With DFT (r2SCAN), we obtain for a-Al2O3 with a crystalline BeCr metal gate, with 2 O/nm² at the interface (remark: a learned potential made the glass; this method failed its lab check) an effective gate work function φm,eff of 4.209 eV.